Crystal	Case	Functional	Remark	Δφ_Bn on switching P from pointing toward the electrode to pointing away from it [eV]
Pt(001)/P4mm-PbTiO₃(001)/Pt(001) junction in short circuit	17 cation planes thick, ending in TiO2, fcc Pt strained to fit the film, abrupt single-domain model, with Sn in place of all the outermost cations at its top interface, at the bottom electrode	RPBE on r2SCAN+rVV10 geometries	the same calculation in r2SCAN+rVV10 missed its lab check; carriers spilled into the film in r2SCAN+rVV10, so barriers and fields reflect a pinned band edge, not the interface; includes any change in the interface's bonding	0.67